{"compound": "Ta6WMo", "space_group": "I4/mmm", "system": "under biaxial strain of -0.5% in the (110) plane", "method": "r2SCAN", "D(E) averaged from about 0.2 eV below to about 0.2 eV above EF [states/eV per atom]": 1.048, "elastic strain energy [meV atom⁻¹]": 0.885, "avg. in-plane stress (+ = tension) [GPa]": -1.646}
{"compound": "CuGeP2", "space_group": "I-42d", "method": "PBEsol", "D(E) averaged from about 0.2 eV below to about 0.2 eV above EF [states/eV per atom]": 0.486}